VSb₂I₂ in P3̄m1, #164, ion: I, by: vacancy, directions: 1 | r2SCAN+D3 (on a learned potential's structures, which DFT didn't relax again where its forces were small, with any size correction from that potential's own relaxations) | migration energy for vacancy-mediated I diffusion along the most favorable pathway: 1.25 eV
vacancy-ordered double perovskite SnCs₂I₆, ion: I, by: vacancy, directions: 1 | r2SCAN+rVV10 (on a learned potential's structures, which DFT didn't relax again where its forces were small, with any size correction from that potential's own relaxations) (remark: here with no correction for the supercell's size) | migration energy for vacancy-mediated I diffusion along the most favorable pathway: 0.53 eV